- gaseous IrO(hfac)(CO)2, hfac: hexafluoroacetylacetonate: PBE0-D3(BJ)//ωB97X-D3(BJ) energy of the triplet relative to the singlet 36.5 kJ/mol
- gaseous RhO(CH2CHCH2)(CO)2: PBE0-D3(BJ)//ωB97X-D3(BJ) (remark: a species has a lower, rearranged form) energy of the triplet relative to the singlet 24.3 kJ/mol